First-principles data

Crystal, Symmetry, Theory, Remark, Highest zone-center phonon frequency [cm-1]
tetragonal LaRh2Li4, "I4/mmm, tetragonal", MACE-MPA-0 (machine-learned potential), without LO-TO splitting, 438
HfZrNi4B4, Cmmm, DFT-PBEsol, without LO-TO splitting, 705